Simulation summary

At the DFT-HSE06 level, a vacant O site with 2 additional H near the a-SiO₂/a-InGaZnO₄ interface (model #2) (at a depth of 1.8 Å in amorphous SiO₂ from interface 2) (remark: one site in one model; a metastable level; this method missed its lab check) shows a trap energy E_T − E_V for the +1/0 transition, with respect to the a-InGaZnO₄ valence band of 1.56 eV.

According to TASK, N on O's site near the interface of amorphous Al2O3 on amorphous InGaZnO4 (2.5 Å into the amorphous InGaZnO4 from interface 1) (remark: one site in one model; includes a wider rearrangement of the stack; its depth differs with its charge; the same calculation in HSE06 missed its lab check) has a trap energy E_T − E_V for the +3/+1 transition, with respect to the a-InGaZnO₄ valence band of 1.03 eV.

According to HISS, O-vacancy defect near the interface of an amorphous HfO₂ film on amorphous InGaZnO₄ (interface 1, depth 0.8 Å into a-HfO₂, CN(Ga) = 1, CN(Hf) = 2, CN(Zn) = 1) (remark: one site in one model; one charge is only metastable; a nearby site is lower; a lower state of another sort isn't counted; includes a wider rearrangement of the stack; not converged with the cell's size; a lower structure may be missing; the same calculation in HSE06 missed its lab check) has a trap energy E_T − E_V for the +2/+1 transition, with respect to the a-InGaZnO₄ valence band of 5.18 eV and a trap energy E_T − E_V for the +2/0 transition, with respect to the a-InGaZnO₄ valence band of 4.60 eV.